Computed values

Crystal  System  Theory  Remark  log₁₀ of the Arrhenius prefactor for the surface reaction starting from the adsorbed state, in s⁻¹, at 250 °C  log10[k(250 °C)/s⁻¹] for the adsorbed precursor state reacting
bare TiN(100)  reaction [C8H17O3P]H* + Ru(EtCp)2 → [C8H17O3P]Ru(EtCp)* + EtCpH (Ru(EtCp)2 = bis(ethylcyclopentadienyl)ruthenium) at a full inhibitor layer of octylphosphonic acid (bound by OctPO3H2 → PC8H18O3* + ½ H2; 5.0 per nm²), less one molecule per cell,, 1.78 nm² cell, gas at 10 Pa  transition-state theory on r2SCAN+rVV10  not checked against measurements; a lower path may exist; from a constrained structure, not a true saddle; its electronic state is in doubt; with estimated vibrations  13.5  -58.8